* ZnO (space group F-43m), (110) facet, 9.7 Å film: HSE06@PBE ionisation energy 7.52 eV [lab value: ZnO (P63mc): ionisation energy 7.4 eV]
* CrTaO4 (space group Cmmm), (100) facet, 9.7 Å film: vdW-DF-C09 (remark: doubtful: it includes the strain energy of another functional's geometry) E_surf 2.03 J/m²